Calculated properties

- CaCo2ZnGe2 [P-3m1]: r2SCAN real permittivity ε′ at 633 nm -2.2, imaginary part of the dielectric function at 633 nm 15
- MgPd5Si2 [Immm]: r2SCAN real permittivity ε′ at 633 nm -4.1, imaginary part of the dielectric function at 633 nm 17
- NiZn4 [I4/m]: r2SCAN real permittivity ε′ at 633 nm -7.7, imaginary part of the dielectric function at 633 nm 26
- FeRhPd2 [P4mm]: r2SCAN real permittivity ε′ at 633 nm -11, imaginary part of the dielectric function at 633 nm 25
- ZrRuC [P-62m]: r2SCAN real permittivity ε′ at 633 nm 19, imaginary part of the dielectric function at 633 nm 19
- TaMoIr2 [P4/mmm]: r2SCAN real permittivity ε′ at 633 nm 7.3, imaginary part of the dielectric function at 633 nm 25
- Zr3Au5 [P4/mmm]: r2SCAN real permittivity ε′ at 633 nm 6.0, imaginary part of the dielectric function at 633 nm 19
- BaIrAs [P213]: r2SCAN+rVV10 real permittivity ε′ at 633 nm 9.8, imaginary part of the dielectric function at 633 nm 12